DFT results

crystal	space group	case	theory	remark	result
Sb2S2Te	I4/mmm	at 1.5 GPa	TPSS	doubtful	electronic DOS in a window of about ±0.2 eV centered on the Fermi energy 0.124 states/eV per atom
Mn$_{5}$Sn$_{2}$Ti	Amm2	(100)-plane biaxial strain: +3%	PBE	doubtful	electronic DOS in a window of about ±0.2 eV centered on the Fermi energy 0.854 states/eV per atom; spin polarisation in the vicinity of the Fermi level -11.92 %; maximum spin magnetic moment on a single atom 2.361 Bohr magnetons; elastic strain energy 17.35 meV atom⁻¹; mean biaxial stress (tension positive) 5.927 GPa
Zr2AlN	P63/mmc	+1.6% biaxial strain in the (0001) plane	PBEsol	-	electronic DOS in a window of about ±0.2 eV centered on the Fermi energy 0.385 states/eV per atom; elastic strain energy 7.080 meV atom⁻¹; mean biaxial stress (tension positive) 4.513 GPa
MnS2	Pnnm	-	AM05	doubtful	electronic DOS in a window of about ±0.2 eV centered on the Fermi energy 0.283 states/eV per atom